Calculated properties

| compound | symmetry | system | functional | remark | result |
|---|---|---|---|---|---|
| Ti₅NbAl₆ | Immm, No. 71 | - | DFT (r2SCAN) | - | lattice constant a 3.968 Å; lattice constant b 8.173 Å; lattice constant c 11.94 Å; density 4.237 g/cm³; mean distance to the nearest neighbour 2.807 Å; shortest distance between two atoms 2.798 Å |
| HfPtS₃Se | Pm, No. 6 | 2D form, 1 layer thick | r2SCAN+D3(BJ) | doubtful | ionization potential 6.4 eV |
| SrCaHgP2 | Cmc21 | (100) surface, 8.5 Å film | MACE-MPA-0 (machine-learned potential) | - | surface energy 0.8 J/m² |
| Ag₂Co₂TeO₆ | C2/m, No. 12 | - | DFT (PBEsol) | - | net moment 0.5 μB per atom |
| Au₄SiGeO₆ | P1, No. 1 | - | M05 | - | computed band gap 3.0 eV |
| RuRh3 | P63/mmc | (0001) surface, 8.6 Å film | DFT (PBEsol) | - | work function 5.3 eV |
| Zr3PdNiCuAl3 | P-6 | neutral Al vacancy, 27-atom cell | DFT (r2SCAN) | - | mean outward shift of the defect site's first shell of neighbours 0.005 Å; largest shift of a host atom 0.097 Å |
| HfVGe | Fmmm, No. 69 | - | optB88-vdW | - | density of states within about 0.4 eV of the Fermi level 0.589 states/eV per atom |
| Rb3IrO4 | I4/mmm | Pt substituting for Ir, 1 in 4 | hybrid DFT (HSE06) | doubtful: the cells may be in different spin or electronic states, so their differences needn't come from the stated change | net spin moment of the cell 3 μB |
| Ru₂Co | P3̄m1, No. 164 | - | PBEsol+SOC | - | computed band gap 0.0 eV |
| VGa3 | I4/mmm | (100) surface, 5.5 Å film | DFT (PBEsol) | - | work function 4.5 eV |
| Y₃Ag₂Al | P3̄m1, No. 164 | - | DFT (r2SCAN) | - | density of states within about 0.4 eV of the Fermi level 0.712 states/eV per atom |